formula & symmetry & method & result & expt. \\
\hline
silver bismuth telluride AgBiTe$_{2}$ & R3m, #160 & vdW-DF3-opt2 & calculated E$_{gap}$ 0.32 eV & AgBiTe2 (rocksalt (B1), Fm-3m): band gap 0.3 eV \\
hafnium phosphide Hf$_{5}$P$_{4}$ & I4/m, #87 & BEEF-vdW & DOS near E$_{F}$ (about ±0.2 eV) 0.525 states/eV per atom & - \\